Calculated properties

[HSE06 hybrid DFT] ordered Hf0.75Zr0.25MnRhGe in P-43m, no. 215: ZrMnRhGe–HfMnRhGe mixing energy (F-43m endmembers as reference) = -0.308 meV/atom